First-principles data

DD-RSH-CAM run on α-As2Te3 [C2/m], Rh on As's site, on the 4i site with 6 Te neighbours at a mean 2.87 Å (remark: this charge state isn't settled) finished: distance from the Rh atom to its nearest neighbour, Te (charge 0) = 2.62 Å, displacement of the Rh atom from the lattice site (charge 0) = 0.15 Å